- rutile-type IrO2, dilute Cu impurity: r²SCAN (remark: it replaces Ir; with a chemical potential of -0.65 eV for the replaced atom) heat of solution ΔH_sol from the pure element 0.36 eV
- MnFeGe (P-3m1), dilute Ga impurity: r²SCAN (remark: it replaces Ge; with a chemical potential of -0.2 eV for the replaced atom) heat of solution ΔH_sol from the pure element -0.35 eV
- ZrSi2 (Cmcm), dilute Bi solute: r²SCAN (remark: it replaces Si; with a chemical potential of -0.01 eV for the replaced atom) heat of solution ΔH_sol from the pure element 1.79 eV
- kagome Fe3Sn2 (R-3m), dilute As impurity: r²SCAN (remark: it replaces Sn; with a chemical potential of 0.0 eV for the replaced atom) heat of solution ΔH_sol from the pure element -0.40 eV
- L12 Ni3Ge (Pm-3m), dilute V solute: r²SCAN (remark: it replaces Ge; with a chemical potential of -0.98 eV for the replaced atom) heat of solution ΔH_sol from the pure element -0.81 eV
- YB6 (Pm-3m), dilute Al impurity: r²SCAN (remark: it replaces Y; with a chemical potential of -3.23 eV for the replaced atom) heat of solution ΔH_sol from the pure element 1.56 eV
- ordered Hf0.25Ti0.75N (Pm-3m), dilute Cu impurity: r²SCAN (remark: it replaces Ti; with a chemical potential of -2.13 eV for the replaced atom) heat of solution ΔH_sol from the pure element 1.91 eV
- Hf2Ag (I4/mmm), dilute Cu impurity: r²SCAN (remark: it replaces Ag; with a chemical potential of -0.32 eV for the replaced atom) heat of solution ΔH_sol from the pure element -0.26 eV
- W5Si3 (I4/mcm), dilute Hf impurity: r²SCAN (remark: it replaces W; with a chemical potential of 0.0 eV for the replaced atom) heat of solution ΔH_sol from the pure element -1.22 eV
- Chevrel-phase BaMo6S8, dilute Mn impurity: r²SCAN (remark: it replaces Ba; with a chemical potential of -4.17 eV for the replaced atom) heat of solution ΔH_sol from the pure element -0.01 eV
- Co2Al9 (P21/c), dilute Mn impurity: r²SCAN (remark: it replaces Co; with a chemical potential of -1.56 eV for the replaced atom) heat of solution ΔH_sol from the pure element -0.22 eV
- CsCl-type RuSi (Pm-3m), dilute Fe solute: r²SCAN (remark: it replaces Si; with a chemical potential of -1.3 eV for the replaced atom) heat of solution ΔH_sol from the pure element -0.67 eV
- Bi8Se9 (R-3m), dilute fluorine substituting for selenium (FSe): r²SCAN+rVV10 (remark: with a chemical potential of -0.73 eV for the replaced atom) heat of solution ΔH_sol from the pure element -2.31 eV
- Mn2Al3 (P4132), dilute Si impurity: r²SCAN (remark: it replaces Mn; with a chemical potential of -0.49 eV for the replaced atom) heat of solution ΔH_sol from the pure element 0.23 eV
- MgPd5P (P4/mmm), dilute Cu impurity: r²SCAN (remark: it replaces Pd; with a chemical potential of -0.49 eV for the replaced atom) heat of solution ΔH_sol from the pure element -0.12 eV
- L10 NiPt (P4/mmm), dilute Al solute: r²SCAN (remark: it replaces Ni; with a chemical potential of -0.16 eV for the replaced atom) heat of solution ΔH_sol from the pure element -2.38 eV
- MoCoB (Pnma), dilute oxygen substituting for boron (OB): r²SCAN (remark: with a chemical potential of -1.15 eV for the replaced atom) heat of solution ΔH_sol from the pure element -0.11 eV
- 3R-NbSe2, dilute Si impurity: r²SCAN+rVV10 (remark: it replaces Nb; with a chemical potential of -2.66 eV for the replaced atom) heat of solution ΔH_sol from the pure element 0.77 eV
- Ba2Nb5O9 (P4/mmm), dilute Co impurity: r²SCAN (remark: it replaces Nb; with a chemical potential of -0.64 eV for the replaced atom) heat of solution ΔH_sol from the pure element 1.41 eV
- DyFeC2 (Amm2), dilute Cu impurity: r²SCAN (remark: it replaces Fe; with a chemical potential of 0.0 eV for the replaced atom) heat of solution ΔH_sol from the pure element 0.50 eV
- Cr (Im-3m), dilute Se solute: r²SCAN (remark: it replaces Cr) heat of solution ΔH_sol from the pure element 1.57 eV, enthalpy of dissolution per solute atom at saturation 3.01 eV, volume change of the host lattice 1.5 Å³ per solute atom, magnetic moment m of the solute 0.1 μB
- TaSiAs (P4/nmm), dilute Ga impurity: r²SCAN (remark: it replaces Si; with a chemical potential of -0.37 eV for the replaced atom) heat of solution ΔH_sol from the pure element -0.07 eV
- Mn7Pd9 (I4/mmm), dilute Rh solute: r²SCAN (remark: it replaces Pd; with a chemical potential of -0.35 eV for the replaced atom) heat of solution ΔH_sol from the pure element 0.11 eV
- Ru7IrO16 (Immm), dilute Cu impurity: r²SCAN (remark: it replaces Ru; with a chemical potential of -1.38 eV for the replaced atom) heat of solution ΔH_sol from the pure element 0.28 eV